First-principles data

With HSE, we obtain for As3 Se6 Y7 in P-31m a calculated lowest direct bandgap of 1.98 eV and a bandgap calculated with spin–orbit coupling (SOC) of 0.83 eV.
With r2SCAN+rVV10, we obtain for Bi2 C2 O13 Rb4 Si2 in R-3 a calculated lowest direct bandgap of 4.41 eV.
Calculations on Ge8 Se24 Si3 Zr1 in P1 with HSE yield a calculated lowest direct bandgap of 2.16 eV.
With HSE, we obtain for K2 Pt1 Te3 in C2/m a calculated lowest direct bandgap of 1.29 eV and a bandgap calculated with spin–orbit coupling (SOC) of 0.59 eV.
Calculations on Ag1 Rb2 Se4 V1 in Fddd with HSE yield a calculated lowest direct bandgap of 1.71 eV and a bandgap calculated with spin–orbit coupling (SOC) of 1.54 eV.
Calculations on K3 Na1 O14 Zn12 in Pm with HSE yield a calculated lowest direct bandgap of 2.23 eV.
Calculations on Ga2SiO5 in Pnnm with HSE yield a calculated lowest direct bandgap of 4.51 eV, a bandgap calculated with spin–orbit coupling (SOC) of 4.51 eV, a mass per unit volume of 4.52 g/cc and an E_hull (compound itself excluded from the hull) of 95 meV/atom.
With HSE, we obtain for CaTh(PO4)2 in Pnma a calculated lowest direct bandgap of 7.12 eV.
With HSE, we obtain for Sb2 Sr10 Te7 in R-3m a calculated lowest direct bandgap of 1.98 eV.
Calculations on Al1 Cu1 Mg2 Te4 in I-4 with HSE06+D3 yield a calculated lowest direct bandgap of 2.73 eV, a bandgap calculated with spin–orbit coupling (SOC) of 2.50 eV, a mass per unit volume of 4.64 g/cc and an E_hull (compound itself excluded from the hull) of 51 meV/atom.
With r2SCAN+rVV10, we obtain for As4 Be2 Ge1 Si1 in Pc a calculated lowest direct bandgap of 1.20 eV.
Calculations on Mg3Si2Se6 in P-31c with HSE yield a calculated lowest direct bandgap of 3.43 eV and a bandgap calculated with spin–orbit coupling (SOC) of 3.18 eV.
Calculations on Cu2MgI4 in I-42m with HSE yield a calculated lowest direct bandgap of 3.41 eV.
With HSE, we obtain for I6 Sn1 V2 in P-31m a calculated lowest direct bandgap of 2.75 eV.
With HSE, we obtain for Mg1 N4 Re2 in P63/mmc a calculated lowest direct bandgap of 2.81 eV and a bandgap calculated with spin–orbit coupling (SOC) of 0.98 eV.
Calculations on Ca1 Se1 Sr1 Te1 in P4/nmm with HSE yield a calculated lowest direct bandgap of 2.43 eV and a bandgap calculated with spin–orbit coupling (SOC) of 2.15 eV.
With HSE, we obtain for As1 La1 O6 Si1 in P312 a calculated lowest direct bandgap of 6.50 eV and a bandgap calculated with spin–orbit coupling (SOC) of 6.18 eV.
Calculations on ZnInGaP4H4 in Pc with HSE yield a calculated lowest direct bandgap of 2.82 eV, a mass per unit volume of 3.15 g/cc and an E_hull (compound itself excluded from the hull) of 29 meV/atom.
With HSE, we obtain for In1 La3 S6 in P21212 a calculated lowest direct bandgap of 1.82 eV and a bandgap calculated with spin–orbit coupling (SOC) of 1.80 eV.
Calculations on Sr2Si3O8 in P21 with r²SCAN yield a calculated lowest direct bandgap of 5.26 eV.
Calculations on Ca1 Hf1 N2 in R-3m with HSE yield a calculated lowest direct bandgap of 2.34 eV, a bandgap calculated with spin–orbit coupling (SOC) of 1.41 eV, a mass per unit volume of 7.88 g/cc and an E_hull (compound itself excluded from the hull) of -178 meV/atom.
With HSE, we obtain for LiAlSi2N4 in Pbca a calculated lowest direct bandgap of 5.15 eV.
With r2SCANh, we obtain for B3 C3 Sc1 in P-62m a calculated lowest direct bandgap of 1.30 eV, a mass per unit volume of 2.63 g/cc and an E_hull (compound itself excluded from the hull) of 44 meV/atom.
With HSE, we obtain for Ba2CeYTi2N6 in P-1 a calculated lowest direct bandgap of 2.04 eV and a bandgap calculated with spin–orbit coupling (SOC) of 1.98 eV.
Calculations on ordered Ga0.5Al0.5Sb in I-42d with HSE yield a calculated lowest direct bandgap of 1.50 eV, a bandgap calculated with spin–orbit coupling (SOC) of 1.16 eV, a mass per unit volume of 4.85 g/cc and an E_hull (compound itself excluded from the hull) of 4 meV/atom.
With HSE, we obtain for Mg1 Na2 O2 in Immm a calculated lowest direct bandgap of 2.52 eV.
Calculations on Tl2SrS2 in R-3m with HSE yield a calculated lowest direct bandgap of 2.13 eV and a bandgap calculated with spin–orbit coupling (SOC) of 1.96 eV.
Calculations on In2 Rb1 Te4 Tl1 in P4/mcc with HSE yield a calculated lowest direct bandgap of 1.96 eV and a bandgap calculated with spin–orbit coupling (SOC) of 1.44 eV.
With HSE, we obtain for Cd1 Rh2 Se4 in Fd-3m a calculated lowest direct bandgap of 1.53 eV and a bandgap calculated with spin–orbit coupling (SOC) of 1.15 eV.
Calculations on Mg3TeO6 in C2/c with HSE yield a calculated lowest direct bandgap of 4.85 eV.
Calculations on Al1 Br2 Cl4 Ir1 in C2/c with r2SCAN+rVV10 yield a calculated lowest direct bandgap of 2.47 eV.
With HSE, we obtain for Ba2 I1 O4 P1 in Pbcm a calculated lowest direct bandgap of 5.29 eV.